First-principles data

Calculations on interstitial Fe in alpha-Al2O3 (R-3c) (charge +1, spin 3/2, about Ci symmetry, nucleus: Al with 6 O at 1.84 to 1.98 Å, 3.68 Å from the atom with the most spin, mean of 2 alike) with DD-PBE0 on HSE06 geometries (remark: the isotropic part lacks core polarization) yield an isotropic ²⁷Al hyperfine coupling a of 2.45 MHz and an axial ²⁷Al hyperfine coupling b (A∥ = a + 2b) of 0.52 MHz.